First-principles data

α-quartz SiO₂ (P3₂21), Cu at an interstitial site (Cuᵢ), net magnetization 0 μB (q = +1), 1 μB (q = 0) by DD-r2SCAN (remark: one charge is never the lowest (negative U)) → mass-weighted displacement ΔQ between the charge states (+1/0) 9.07 amu^½ Å, largest displacement of an atom between the charge states (+1/0) 0.93 Å
amorphous InGaZnO₄ generated with a cooling rate of 3 K/ps, In atom (bonded to 6 O at 2.06 to 2.36 Å), defect-free quenched configuration #3 by DFT-r2SCAN (remark: such values missed their lab check, which had only other elements; a learned potential made the glass; the sign means little, as η is near 1) → quadrupole coupling C_Q of ¹¹⁵In 161 MHz, field-gradient asymmetry η 0.95
W(110) (clean surface), reaction Hf(NEtMe)4 → C12H31HfN4* + H* (by C-H scission; Hf(NEtMe)4 = tetrakis(ethylmethylamido)hafnium) at a full inhibitor layer of acetylacetone (enol) (bound by Hacac → C5H7O2* + ½ H2; 2.7 per nm²), 1.48 nm² surface unit cell, gas-phase pressure of 10 Pa by transition-state theory on r2SCAN+rVV10 (remark: not checked against measurements; a product has no bond to the surface, and might desorb; assumes that the H is carried off; with estimated vibrations) → log10 of the net rate per site in s⁻¹, ignoring competing reactions (150 °C) -19.6, log10 of the net rate per site in s⁻¹, ignoring competing reactions (250 °C) -17.3, log10 of the net rate per site in s⁻¹, ignoring competing reactions (350 °C) -15.7
NMe3 adsorbed on Si0.5Ge0.5(100)-(2×1), with one H on each dimer atom, molecular adsorption, coverage 0.82 nm⁻² by r2SCAN+rVV10 (remark: not checked against measurements; one random arrangement of the alloy) → adsorption energy (negative if bound) -0.29 eV
Sc-substituted wurtzite GaN (8.33% cation-site substitution), (0001)-oriented film at -2% biaxial strain, single Ga₄₄Sc₄N₄₈ special quasirandom structure, monodomain by DFT (LDA) (remark: not checked against measurements) → elastic constant C11 368 GPa, elastic constant C12 168 GPa, elastic constant C13 122 GPa, elastic constant C33 404 GPa, elastic constant C44 83 GPa
LaSi₂ (I4₁/amd), La vacancy (V(La)) by r2SCAN + dilute-defect thermodynamics (remark: not checked against measurements) → effective formation energy at low temperature (stoichiometric crystal) 0.78 eV
six-coordinated surface site of ScF₃(100), reaction Sc(CH3)2* + F* + CH4(g) → Sc(CH3)3* + HF(g) at a top Sc atom (originally bonded to 6 F), cell area 1.62 nm² by HSE06-D3(BJ)//r2SCAN+rVV10 (remark: not checked against measurements) → reaction energy of the ligand's uptake 2.96 eV
bare Cu(111) slab, Zn atom (in CH3Zn; bonded to C, and to 3 Cu of the surface) of reacted ZnMe2 (split into CH3Zn (on Cu) and CH3 (on Cu)), surface coverage 1.14 nm⁻² by r2SCAN on r2SCAN+rVV10 geometries (remark: other products may be lower) → Bader charge of Zn (ground state) 0.51 e, Bader charge of Zn (with the core hole, counting its charge) 0.78 e, adsorbate's gain of Bader electrons with the core hole (which overstates the charge transfer) 0.78
amorphous phase of In-Ga-Zn-O with 2:3:1 cation stoichiometry, O atom (neighbours In at 2.12 Å (which has 5 O), In at 2.22 Å (5 O), In at 2.24 Å (6 O), In at 2.36 Å (4 O); 3.19 Å from the defect) at an O vacancy (charge +1; the missing O was bonded to 1 In and 2 Ga; nearest metals Ga at 1.8 Å, In at 1.9 Å, Ga at 2.8 Å, Ga at 3.2 Å and Ga at 3.6 Å) by DFT-r2SCAN (remark: not checked against measurements; a learned potential made the glass; this form is never the stable one in HSE06) → isotropic ¹⁷O hyperfine coupling -43.0 MHz, principal ¹⁷O hyperfine value (smallest in size) -31.5 MHz, principal ¹⁷O hyperfine value (middle in size) -31.7 MHz, principal ¹⁷O hyperfine value (largest in size) -65.8 MHz
EtOH adsorbed on bare monoclinic ZrO2(-111), molecular adsorption, coverage 0.75 nm⁻² by RPA@PBEsol//r2SCAN+rVV10 (remark: not checked against measurements) → adsorption energy (negative if bound) -1.29 eV
amorphous phase of In-Ga-Zn-O with 3:2:1 cation stoichiometry, O atom (bonded to 3 In and 1 Ga; 3.59 Å from the defect) at an O vacancy (charge 0; the missing O was bonded to 2 In and 1 Ga; nearest metals In at 1.7 Å, In at 1.8 Å, Ga at 2.4 Å, In at 3.0 Å and Ga at 3.4 Å) by DFT-r2SCAN (remark: such values missed their lab check; a learned potential made the glass) → quadrupole coupling C_Q of ¹⁷O -2.21 MHz, field-gradient asymmetry η 0.66
β-Ga₂O₃(010) slab with a fluorinated surface holding 11.6 F per nm², reaction Ga* + 3 F* + CH3CN(g) → Ga vacancy + GaF3(CH3CN)(g) at a top Ga atom (originally bonded to 3 F and 2 O), cell area 1.37 nm² by ωB97M-V//r2SCAN+rVV10 (remark: not checked against measurements; the surface is metastable, as it has a lower form) → overall reaction energy per atom removed 3.71 eV
bilayer of WSSe (S-W-Se from the bottom) on WSe2 midway between AbA BaB and AbA CbC stacking, sites labeled bottom to top, uppercase for anions and lowercase for cations, strained to the same lattice parameter by rev-vdW-DF2 in Quantum ESPRESSO on VASP's geometries (remark: not checked against measurements; sensitive to the choice of valence shells) → energy relative to AbA BaB stacking 21.22 meV per unit cell
the gas-phase dissociative ionization e⁻ + Nb(O)H → NbH⁺ + O + 2 e⁻ by r2SCAN-D4//ωB97X-D3(BJ) (remark: not checked against measurements) → thermochemical threshold energy at 0 K 14.86 eV
Ga-substituted rutile TiO₂ (8-f.u. supercell, 2 Ga_Ti, 1 oxygen vacancy), lowest-energy configuration found, (110) film coherently strained to MoO₂, space group P1 by r2SCAN+rVV10 (remark: not checked against measurements; for one orientation of the dopants) → effective coordination number of Ti 5.1, largest displacement of Ti from its ideal site 0.30 Å, largest displacement of O from its ideal site 0.21 Å
4H-SiC(11-20) with an overlayer of SiO₂, mean line of the regular Si atoms inside the 4H-SiC in a stack by r2SCAN ΔSCF on HSE06 geometries (remark: one small model of the interface) → core-level Si 2p binding energy (from the valence band maximum of 4H-SiC, calibrated to one measured line) 99.61 eV
gas-phase dissociation Fe(CO)4(CNMe) → Fe(CO)3(CNMe) + CO, CNMe: methyl isocyanide by r2SCAN-D4//ωB97X-D3(BJ) (remark: not checked against measurements; the double hybrid and the other functionals disagree; a ground state's spin is unsure) → bond dissociation energy at 0 K 1.90 eV
sublimation Ti2(C6H15NSi)2(NMe2)4(s) → Ti2(C6H15NSi)2(NMe2)4(g) (C6H15NSi has SMILES CC[Si]([N-2])(CC)CC), 2 formula units per primitive cell of the P21/c molecular crystal by r2SCAN+rVV10//rev-vdW-DF2 (remark: the same calculation in rev-vdW-DF2 missed its lab check on differences between like compounds) → static sublimation energy (no vibrations) 152.8 kJ/mol, sublimation enthalpy at 298 K 151.0 kJ/mol
Cl/IrAl(110), CsCl-type substrate, one adsorbed Cl atom per cell, simulation cell covering 101 Å² of surface by DFT-r2SCAN (remark: not checked against measurements; a wider cell would probably scatter more) → fraction of reflected electrons that keep their in-plane wavevector 0.94, fraction of electrons reflected into another band 0.05
gaseous AlMe(OH)2 by PBE0-D3(BJ) → dipole moment 1.44 D, HOMO energy -8.46 eV, theoretical HOMO-LUMO gap 7.77 eV, zero-point energy 165.8 kJ/mol, standard entropy at 298 K 332 J/(mol K), harmonic wavenumber of the strongest infrared band 914 cm-1
Mo replacing a host Nb atom at the 180° domain wall lying in the (11-20) plane of ferroelectric LiNbO₃ (R3c), Y wall, defect charged +1, at (0.5, 0.5, 0.5) of the rhombohedral cell of the unpolarized parent, 82 Å² of wall for each defect by r2SCAN on r2SCAN+rVV10 geometries (remark: not checked against measurements; uncorrected for its images' field, which can attract the wall) → binding energy to the wall (positive if they attract) 0.030 eV, size of its energy difference between the two domains 0.000 eV
Al (Fm-3m), F-F pair (F off-centre on a vacant Al site), 108-site supercell by RPBE on rescaled r2SCAN geometries (remark: the same calculation in r2SCAN missed its lab check on indium's pairs in Cu and Ag; takes r2SCAN's k-mesh correction, which is too large for this functional; may include binding to the vacancy beside F; the two sharing one site, which wasn't tried, may be lower; the interaction reaches far, so further shells and periodic images may matter) → binding energy (of the most stable configuration found, positive if they attract) 1.024 eV
gas-phase ion-pair formation e⁻ + AlH(OMe)2 → Al(OMe)2⁺ + H⁻ + e⁻ by B2GP-PLYP-D3(BJ)//ωB97X-D3(BJ) (remark: not checked against measurements) → thermochemical threshold energy at 0 K 9.83 eV
tetragonal (P42/nmc) ZrO2 with Ca on 3.12% of the cation sites and compensating vacancies on 1.56% of the O sites, clamped to the polar phase's (111) plane at -2% biaxial strain, in its own lowest orientation, one quasi-random Zr31CaO63 cell by DFT-r2SCAN (remark: the same calculation in r2SCAN+rVV10 missed its lab check) → energy relative to the polar Pca21 film -4.1 meV per formula unit
outward diffusion of C at the Ru(0001) surface, 1.7 C atoms/nm², from its most stable site up to 2.15 Å deep to that on the surface by rev-vdW-DF2 → overall barrier (without zero-point energy) 0.44 eV, zero-point correction to the barrier -0.01 eV, rate prefactor (300 °C) 7.1e+12 s⁻¹
amorphous HfO2 between W(110) electrodes with 6.2 more O per nm², O atom (bonded to 2 W at 2.15 to 2.16 Å and 2 Hf at 2.21 to 2.35 Å; 1.6 Å into the amorphous HfO2 from the electrode's outer plane) in a stack by r2SCAN ΔSCF (remark: atoms' shifts narrowly missed their lab check; one small model of the interface; the stack has a lower, rebuilt form; the oxide's binding energies are probably too high) → core-level O 1s binding energy (from the Fermi level, calibrated to one measured line) 530.72 eV
hydroxylated (-111) face of monoclinic-phase HfO₂ with singly coordinated OH at 2.3 nm⁻² and bridging OH at 2.3 nm⁻², band of the bend of OH bonded to two Hf (the 3rd highest in wavenumber of 4 such; one mode per cell) at the reacting site after the step O-H* + Hf(OMe)4 → O-Hf(OMe)3* + MeOH, simulation cell of 1.3 nm² by rev-vdW-DF2 (remark: such values missed their lab check in r2SCAN+rVV10; the product may have lower forms) → harmonic wavenumber 853 cm-1
O-substituted wurtzite Al₀.₇₅Sc₀.₂₅N (anion-site fraction 6.25%) with compensating cation vacancies (cation-site fraction 2.08%), zero pressure, single Al₃₅Sc₁₂N₄₅O₃ SQS realization, uniform (no nucleation or domain walls) switching through the layered hexagonal structure by r2SCAN+rVV10 (remark: this method missed its lab check; real films switch at far lower fields) → intrinsic coercive field from the path's steepest slope (forward) 19.3 MV/cm, intrinsic coercive field from the path's steepest slope (backward) 17.1 MV/cm
tetragonal (P42/nmc) HfO₂ doped with 75 at.% Zr (cation basis), 0 GPa, Zr₂₄Hf₈O₆₄ quasirandom supercell, single configuration by r2SCAN+rVV10 (remark: this method missed its lab check) → mean static permittivity (at fixed strain) 53.4, lowest principal static permittivity (at fixed strain) 17.9, middle principal static permittivity (at fixed strain) 70.4, highest principal static permittivity (at fixed strain) 72.1
Si dangling bond (backed by two Si and one O) with added H near the interface of HfO2/SiO2 on Si(001) (model 2), 0.6 Å deep in Si, interface 4, bottom Si(001)/SiO₂ interface by DFT-HSE06 (remark: one site in one model; a lower structure may be missing; this method missed its lab check) → passivation reaction energy (negative if exothermic) exchanging atoms with H2 molecules (Fermi level at mid-gap of Si) -1.38 eV
Si–O bond cleavage in Si(OSiH₃)₂(OH)-OH (a cluster model of SiO₂) by F⁻ in aqueous solution, explicit solvation by 3 further H2O, 1 mol dm⁻³ etchant, associative mechanism as an alternative to the lowest route found by ωB97M-V/C-PCM//B3LYP-D4 (remark: this method missed its lab check) → Gibbs energy barrier at 25 °C (largest rise from the reactants or any minimum reached first) 81.7 kJ/mol
2H-WS2 (P63/mmc), F on S's site by DFT-HSE06 (remark: this method missed its lab check on levels) → zero phonon line (electron capture at charge +1) 0.98 eV, relaxation energy (electron capture at charge +1) 0.51 eV, mean phonon energy (electron capture at charge +1) 25 meV, lower bound on the Huang Rhys factor (electron capture at charge +1) 20.1, classical barrier to nonradiative capture (electron capture at charge +1) 0.11 eV, emission peak if radiative (electron capture at charge +1) 0.47 eV